Crystal & Symmetry & Functional & Softest optical mode frequency at q = 0 (negative if unstable) [cm-1] \\
\hline
ZnGaS2Cl & P2/m & MACE-MPA-0 (machine-learned potential) & -154.4 \\